DFT results

With r²SCAN, we obtain for diffusion of the pair of substitutional Al and a vacancy on Ta sites along the (11-21) twin boundary in WC-type TaN (remark: not checked against measurements; not relaxed in its magnetic state) a lowest-direction migration energy relative to bulk of -0.27 eV and a migration barrier in the easiest direction minus the bulk's, plus the segregation energy of -2.44 eV.